Computed values

## hexagonal FeNbAs2Cl2 in P-6m2
DFT (LDA) results
net spin moment: 0.00 Bohr magnetons per atom

## monoclinic CuF2 in P2_1/c
DFT-PBE results
remark: not the ground state
net spin moment: 0.33 Bohr magnetons per atom

## trigonal MnNbBi2 in P-3m1
DFT-PBEsol results
net spin moment: 0.93 Bohr magnetons per atom

## tetragonal RbTi2PCl6 in P4/mmm, constrained to the RbZr2PCl6 lattice
DFT-PBEsol results
net spin moment: 0.00 Bohr magnetons per atom

## monoclinic Nb2MoVO8 in Pm
DFT (r2SCAN) results
net spin moment: 0.26 Bohr magnetons per atom

## cubic Ru3Si in Fm-3m
DFT (r2SCAN) results
net spin moment: 0.76 Bohr magnetons per atom

## LaBiV2O8 in I-4m2
DFT (r2SCAN) results
net spin moment: 0.00 Bohr magnetons per atom

## orthorhombic NaTiMn2F10 in Fdd2
PBE+U results
net spin moment: 0.64 Bohr magnetons per atom